Q: What does r2SCAN+rVV10 give for the etch step (*N)2(*NH)SiF + HCl(g) + NH3(g) → (*N)2SiClF···*NH2 + NH3(g) (HCl adding across the Si-N back bond (to *NH), with NH3 as the proton's relay) on β-Si₃N₄(0001) with 6.0 × 10¹⁴ NH₂/cm² and 6.0 × 10¹⁴ NH/cm² (supercell cross-section 1.50 nm²) (remark: not checked against measurements)?
A: The relative energy of the separated products (separated reactants = 0) is 0.75 eV, the relative energy of the adsorbed product state (separated reactants = 0) is 0.31 eV and the desorption energy E_des of the volatile product is 0.44 eV.